## Br4HgPb2 (001) (space group C2/m, #12), 14.4 Å film
hybrid DFT (HSE06) results
calculated energy gap: 2.8 eV

## WCo5Pt6 (space group Cmmm), (010) surface, 17.0 Å film
hybrid DFT (HSE06) results
vacuum work function: 4.6 eV

## In2Nb3Ta3 (space group I4mm, #107)
DFT (r2SCAN) results
D_calc: 11.62 g/cm³
mean nearest-neighbor separation: 2.870 angstrom
unit-cell parameter a: 4.850 angstrom
c-axis lattice parameter: 12.77 angstrom
average distance from Ta to its 9 nearest neighbors: 2.889 angstrom
average distance from Nb to its 9 nearest neighbors: 2.912 angstrom

## MgIrSn (space group P4/nmm)
DFT (r2SCAN) results
volume per atom: 20 A^3/atom

## GeS7Ta4 (space group R3m, #160), far pair
SevenNet-l3i5 (machine-learned potential) results
remark: doubtful: it includes the strain energy of another functional's geometry
pair association energy (negative favors association): -0.119 eV

## SrLa2P (space group Cm), neutral P vacancy, 36-atom cell, from the pure elements
PET-OMat-S (machine-learned potential) results
defect formation enthalpy ΔHf: 3.8 eV

## GaRuSr (101) (space group P4/nmm, #129), 7.5 Å film
DFT (PBEsol) results
surface energy per unit area: 1.1 J/m2

## CGeSi8 (space group Imm2, #44), neutral interstitial Ge (Ge(i)), 50-atom cell
hybrid DFT (HSE06) results
density of electronic states g(E) within roughly 0.4 eV on either side of the Fermi level: 0.007 states/eV per atom

## IrNi3 (110) (space group P4/mmm, #123), 5.5 Å film
DFT (r2SCAN) results
surface energy per unit area: 2.6 J/m2

## Mg3O4V (space group Cmmm, #65), Ta dopant on a vanadium site (Ta(V)), 1 in 4
DFT (r2SCAN) results
net μ_spin per cell: 0.000 Bohr magnetons
max. atomic spin moment ms: 2.314 Bohr magnetons

## AgCdCuS4Si (space group I-4, #82)
HSEsol results
calculated width of the largest electronic gap close to EF: 2.025 eV
calculated energy separation between the highest filled and lowest empty states: 2.025 eV

## Cd3Hg4STe6 (space group Cm), Li substituting for Hg (site 4 of 4), 25% Li
DFT (r2SCAN) results
unit-cell parameter a: 15.07 angstrom
cell length b: 4.414 angstrom
c-axis lattice parameter: 13.96 angstrom
⟨d⟩ from the doped site to its 4 NNs: 2.748 angstrom
atomic volume change ΔΩ/Ω0: -2.604 %

## P3SbSn2Zn2 (space group C2, #5), Se dopant on a Sb site (Se(Sb)), 1 in 4
DFT (LDA) results
remark: doubtful: it includes the strain energy of another functional's geometry
ΔE_sub: -0.2 eV

## Ag3Ba5 (space group Fmmm, #69), Mg dopant on an Ag site (Mg(Ag)) (10-fold site), 1 in 12
MACE-MPA-0 (machine-learned potential) results
ΔE_sub: 0.4 eV

## Al3GaTe10 (space group Cm)
rev-vdW-DF2 results
ΔH_mix relative to Ga2Te5 (Cmc21) and Al2Te5 (Cmc21): -0.332 meV atom⁻¹

## Ti2VPt (space group Ama2)
DFT (r2SCAN) results
bulk modulus K: 190 GPa

## InAl3B2P6 (space group P1)
hybrid DFT (HSE06) results
calculated width of the largest electronic gap close to EF: 1.261 eV
calculated energy separation between the highest filled and lowest empty states: 1.261 eV

## F5KZr (001) (space group Immm, #71), 9.1 Å film
r²SCAN-L results
E_vac − E_CBM: 3.2 eV

## Ba5O14V5 (space group P-3m1, #164), Bi dopant on a vanadium site (Bi(V)) (site 2 of 3), 1 in 5
PBEsol+U+SOC results
density of electronic states g(E) within roughly 0.4 eV on either side of the Fermi level: 0.142 states/eV per atom
net μ_spin per cell: 2.53 Bohr magnetons
max. atomic spin moment ms: 1.639 Bohr magnetons
largest magnitude of the atomic orbital moment μL: 0.158 Bohr magnetons

## NbPt6Sn (space group P4/mmm, #123), neutral Pt antisite on the Sn site (Pt(Sn)), 32-atom cell
hybrid DFT (HSE06) results
density of electronic states g(E) within roughly 0.4 eV on either side of the Fermi level: 0.325 states/eV per atom

## LiCN4H2O (space group P-1, #2)
r²SCAN+D3(BJ) results
calculated Eg^dir: 4.819 eV

## Mg2PtSn (0001) (space group P63/mmc, #194), 12.6 Å film
DFT (LDA) results
remark: doubtful: it includes the strain energy of another functional's geometry
surface energy per unit area: 1.0 J/m2

## stannite CdCu2GeSe4
DFT (r2SCAN) results
calculated energy separation between the highest filled and lowest empty states: 0.158 eV

## C4CrTa4V (space group R-3m, #166), neutral interstitial H atom (H(i)), 40-atom cell
r²SCAN+rVV10 results
density of electronic states g(E) within roughly 0.4 eV on either side of the Fermi level: 0.384 states/eV per atom
spin polarisation near the Fermi level: 17.22 %
net μ_spin per cell: 8.383 Bohr magnetons
max. atomic spin moment ms: 2.127 Bohr magnetons